DFT results

InGaZnO4 in the amorphous state, H atom (neighbours In at 1.85 Å (which has 4 O), In at 1.90 Å (4 O); nearest O at 2.59 and 2.60 Å) at interstitial H (charge -1; as H on metal; nearest metals In at 1.8 Å, In at 1.9 Å, Ga at 3.1 Å, Ga at 3.2 Å and Zn at 3.4 Å) by LAK on r²SCAN geometries (remark: such values missed their lab check, which had only other elements; a learned potential made the glass; usually not the lowest form at this charge; includes a lasting rearrangement of the glass) → ²H quadrupole coupling constant C_Q 0.064 MHz, electric-field-gradient (EFG) asymmetry η 0.32
amorphous multicomponent oxide with In, Ga and Zn cations in a mole ratio of 1:1:2, H atom (neighbours Zn at 1.72 Å (which has 3 O), In at 2.02 Å (5 O); nearest O at 2.49 and 2.64 Å) at an O vacancy holding one H (charge -1; as H on metal; the missing O was bonded to 2 In and 2 Zn; nearest metals In at 1.7 Å, Zn at 1.9 Å, Zn at 2.0 Å, Zn at 2.6 Å and Zn at 3.3 Å) by r2SCAN (remark: such values missed their lab check, which had only other elements; a learned potential made the glass; it may ionize in a larger cell; metals trap two of the electrons, and in HSE06 such forms are almost never as stable as charge +1; includes a lasting rearrangement of the glass) → ²H quadrupole coupling constant C_Q 0.056 MHz, electric-field-gradient (EFG) asymmetry η 0.14
amorphous multicomponent oxide with In, Ga and Zn cations in a mole ratio of 1:3:2, H atom (of a hydroxyl; nearest O at 0.971 and 2.21 Å; its O has Ga at 2.05 Å (which has 5 O), Zn at 2.09 Å (4 O), Zn at 2.30 Å (5 O)) at interstitial H (charge -1; as a hydroxyl; nearest metals Zn at 2.4 Å, Zn at 2.5 Å, Ga at 2.5 Å, Zn at 2.8 Å and In at 3.1 Å) by LAK on r²SCAN geometries (remark: such values missed their lab check, which had only other elements; a learned potential made the glass; metals trap two of the electrons, and in HSE06 such forms are almost never as stable as charge +1; includes a lasting rearrangement of the glass) → ²H quadrupole coupling constant C_Q 0.282 MHz, electric-field-gradient (EFG) asymmetry η 0.04
amorphous multicomponent oxide with In, Ga and Zn cations in a mole ratio of 2:1:1, H atom (neighbours Ga at 1.71 Å (which has 3 O), In at 1.95 Å (5 O); nearest O at 2.60 and 2.72 Å) at an O vacancy holding one H (charge -1; as H on metal; the missing O was bonded to 1 In and 2 Ga; nearest metals Ga at 1.9 Å, In at 2.0 Å, Ga at 2.7 Å, Zn at 3.1 Å and Zn at 3.3 Å) by LAK on r²SCAN geometries (remark: such values missed their lab check, which had only other elements; a learned potential made the glass; it may ionize in a larger cell; metals trap two of the electrons, and in HSE06 such forms are almost never as stable as charge +1) → ²H quadrupole coupling constant C_Q 0.072 MHz, electric-field-gradient (EFG) asymmetry η 0.16